First-principles data

Q: What does GGA-PBEsol give for V$_{3}$Cu in Cmmm (at 20 GPa)?
A: The lowest optical phonon at the zone centre (negative if imaginary) is 109.1 cm⁻¹.

In the lab, unstrained NaMnCl3 (ilmenite type, R-3) shows a = 6.591, c = 18.627 Å (single crystal, single-crystal X-ray diffraction) and a density of 2.62 g/cm³ (293 K, immersion in toluene).
Task: estimate the HSE result for sodium manganese trichloride (NaMnCl$_{3}$) in R$\bar{3}$ (+3% biaxial strain in the (11-20) plane).
Answer: lattice constant c 19.31 Å, density 2.489 g/cm³, mean distance to the nearest neighbour 2.584 Å, shortest distance from Cl to its first shell of neighbours 2.515 Å, longest distance from Cl to its first shell of neighbours 3.029 Å and strain normal to the (11-20) plane -2.498 %

Q: What does WC give for LaCu$_{2}$B$_{2}$C in I4/mmm?
A: The formation energy is -0.2 eV/atom.

Task: estimate the GGA-PBEsol result for bismuth oxyselenide (Bi$_{2}$O$_{2}$Se) in I4/mmm (+4.5% shear strain between [001] and [110]) (remark: without LO-TO splitting).
Answer: highest zone-center phonon 433 cm-1

Q: What does r²SCAN give for LaO$_{2}$ in C2/m?
A: The lowest optical phonon at the zone centre (negative if imaginary) is 101.2 cm⁻¹.

Q: What does GFN1-xTB (tight binding) give for Si2GeSn in Fmm2 (+0.5% uniaxial strain along [001])?
A: The volume is 26 Å³/atom.

Task: estimate the GGA-PBEsol result for KSrTlCl6 in P312.
Answer: electron effective mass 0.87 m_e

Task: estimate the r²SCAN result for Ga₂SeTeS in Cc.
Answer: volume 26 Å³/atom

Q: What does rVV10 give for NbMo$_{3}$S$_{4}$Se$_{2}$Te$_{2}$ in P3m1?
A: The bulk modulus is 50 GPa.

Task: estimate the HSE result for Co2NiMgN in P4/mmm (remark: doubtful: the cell isn't fully relaxed).
Answer: calculated band gap 0.0 eV

Task: estimate the PET-OMat-S+D3(BJ) (machine-learned potential) result for TiNiGe in Pnma (+0.75% biaxial strain in the (001) plane).
Answer: energy relative to the unstrained cell 1.095 meV/atom and mean in-plane stress, positive in tension 1.768 GPa

Q: What does GGA-PBEsol give for La2CuGaSb in P4/mmm?
A: The volume is 27 Å³/atom.